vdW-DF-cx predicts that ZnSiN2 [P3m1] has a bulk modulus K of 175 GPa.
GGA-PBEsol predicts that ZrNbSe2Te2 [P2/m] has a bulk modulus K of 32 GPa.
GGA-PBEsol gives fcc Ir a bulk modulus K of 388 GPa. In experiments on Ir (Fm-3m), the bulk modulus is 360 GPa (fcc, 300 K, MgO pressure medium, to 35 GPa, XRD compression).
SevenNet-0 (machine-learned potential) gives Al6P5As [R3] a bulk modulus K of 86 GPa.
r²SCAN predicts that Li6BiAs [P4/mmm] has a bulk modulus K of 35 GPa.
MACE-MPA-0+D3(BJ) (machine-learned potential) predicts that AgBiSbI [R3m] has a bulk modulus K of 26 GPa.
GGA-PBEsol gives Ga2AlN3 [P3m1] a bulk modulus K of 193 GPa.
DFT-LDA predicts that NaBiO3 [R3c] has a bulk modulus K of 103 GPa.
SevenNet-l3i5 (machine-learned potential) gives Ti3WCo8 [R3m] a bulk modulus K of 195 GPa.
SevenNet-0 (machine-learned potential) gives ScTaO4 [Cmmm] a bulk modulus K of 178 GPa.
GGA-PBE gives Al3P2Sb [P3m1] (same cell size and shape as Ga3P2Sb) a bulk modulus K of 67 GPa.
DFT-LDA gives Ba3ZrHf2O9 [P4/mmm] a bulk modulus K of 183 GPa.